DFT results

crystal	system	method	remark	⁹¹Zr nuclear quadrupole coupling constant (NQCC) [MHz]	integrated spin magnetization in the atom's Voronoi volume [electrons]
monoclinic zirconium oxide	arsenic dopant on an oxygen site (As$_{\mathrm{O}}$), charge +2, spin 1/2, on the O site with 3 Zr at a mean 2.09 Å, about C1 symmetry, nucleus: Zr with 6 O at 2.03 to 2.34 Å and 1 As at 2.86 Å, 2.86 Å from the atom with the most spin	DD-PBE0 on HSE06 geometries	this charge is never the stable one	-42.5	0.100